We ran HSE06 ΔSCF on r2SCAN+rVV10 geometries on a surface In atom (bonded to 5 O, and to N of the adsorbate; 1.0 Å below the adsorbate-free surface's top heavy atom; one of 2 alike) beside intact adsorbed Hf(NMe2)4 on bare (111) slab of bixbyite-phase In2O3 (areal coverage of 0.56 per square nanometer) (remark: its lab check passed, but had no case like this) and found that its In 3d5/2 core-level shift with respect to the substrate line is 0.08 eV.